First-principles data

1. Al2W3N6 (P63/mcm): r2SCAN formation energy per atom -0.97 eV/atom
2. ZnHfN2 (zinc hafnium nitride) (C2/m, No. 12): r2SCAN formation energy per atom -1.09 eV/atom